Simulation summary

- CaCuSb (P63/mmc), neutral hydrogen at an interstitial site, pure-element reservoirs, 24-atom supercell: DFT (r2SCAN) E_form 0.4 eV
- Pt2Ni2Cu5Al (C2), (100) surface, slab thickness = 6.3 Å: SevenNet-l3i5 (machine-learned potential) surface energy γ 1.5 J/m2
- YScCu2O4 (P-3m1), (11-20) surface, slab thickness = 8.4 Å: MACE-MPA-0+D3(BJ) (machine-learned potential) surface energy γ 1.2 J/m2
- PbFCl-type PbFI, freestanding sheet, 1-layer: hybrid DFT (HSE06) VBM depth below vacuum 7.2 eV
- Ga4P3Sb (I-42m), sulfur-for-phosphorus substitution (site 2 of 2), 1 in every 12 substituted: hybrid DFT (HSE06) theoretical widest gap in the density of states around E_F 1.532 eV, theoretical E_LUMO − E_HOMO 0.000 eV
- SrCaSSe (R3m), neutral Ca vacancy, 28-atom cell, from the pure elements: DFT (r2SCAN) E_form 7.6 eV
- Zr3TaC2N2 (R-3m), neutral nitrogen antisite on the carbon site, periodic cell with 32 atoms: hybrid DFT (HSE06) N(E) within ~0.4 eV of E_F 0.254 states/eV per atom
- Mo6SbAs (Pm-3): rSCAN average volume per atom 16 A^3/atom
- Mg4Pd5Cu (P4/mmm), (110) surface, 8.9 Å film: DFT (PBEsol) surface energy γ 1.3 J/m2
- HfPt5Al (P4/mmm), neutral hafnium antisite on the aluminum site, periodic cell with 28 atoms: DFT (PBEsol) N(E) within ~0.4 eV of E_F 0.297 states/eV per atom
- B4P3As (Amm2): DFT (r2SCAN) a-axis lattice constant 3.250 Å, unit-cell parameter b 6.500 Å, c lattice constant 9.194 Å
- W3MoSSe7 (Cm), neutral Mo-on-W antisite (next to 6 Se), 24-atom cell: r2SCAN+D3(BJ) theoretical widest gap in the density of states around E_F 1.016 eV, theoretical E_LUMO − E_HOMO 1.016 eV